Calculated properties

According to ωB97X-D3(BJ), gaseous SnCl2(OMe2)⁻ (doublet, in loosely held pieces, anion of: dichloro(dimethyl ether)tin) has a Sn Hirshfeld charge of -0.10 e, a Hirshfeld partial charge on each chlorine atom of -0.39 e, an unpaired spin population on tin from Hirshfeld analysis of 0.86 and an integrated spin density on each Cl atom (Hirshfeld partitioning) of 0.05.